RaSnF6 [R-3, #148], 6 GPa; HSE; calculated band gap 7.81 eV
rubidium hexachlorozirconate (Rb$_{2}$ZrCl$_{6}$) [P-3m1, trigonal]; HSE; calculated band gap 4.90 eV
AgTi [Pmma, orthorhombic], +2.4% (010) biaxial strain, out-of-plane dimension fixed; r²SCAN; calculated band gap 0.00 eV
ordered Cd$_{0.6}$Hg$_{0.4}$Te [R3m, rhombohedral]; rMGGAC; calculated band gap 1.16 eV
Pt9Cd2In [P-3m1]; MS-PBEl; calculated band gap 0.00 eV
Al2GeS [I-42d], -1.5% biaxial strain in the (110) plane, other dimensions held; GGA-PBEsol; calculated band gap 0.98 eV
V$_{2}$HfBaO$_{8}$ [P-3m1, trigonal]; HSE; calculated band gap 4.72 eV
GaAgSe$_{2}$O$_{8}$ [C2/m, monoclinic]; DFT-LDA; calculated band gap 0.67 eV